DFT results

Within r²SCAN, W diffusion along the (11-22)[1-100] symmetric tilt grain boundary in hcp Ru (remark: this method missed its lab check) is found to have a diffusion barrier of the W_RuV_Ru pair along [1-100] of 2.01 eV and a diffusion barrier of the W_RuV_Ru pair along [11-2-3] of 1.41 eV.